orthorhombic TaNb5N6 (#25), (100) in-plane biaxial strain of +1% by DFT (PBEsol) -> theoretical Eg 0.00 eV